We ran r2SCAN with half a core hole on an O atom (neighbours Ga at 1.85 Å (which has 4 O), In at 2.12 Å (5 O), In at 2.15 Å (5 O); 3.6 Å from the defect) at an O vacancy (charge 0; the missing O was bonded to 3 In and 1 Ga; nearest metals Ga at 1.4 Å, In at 1.9 Å, In at 2.2 Å, In at 2.6 Å and Ga at 3.4 Å) in InGaZnO4 (amorphous) (remark: such values missed their lab check; a learned potential made the glass) and found that its E_onset(with defect) − E_onset(without defect) for the same atom's O K-edge absorption is -0.10 eV and its defect-induced shift of the same atom's O K-edge absorption centroid is 0.37 eV.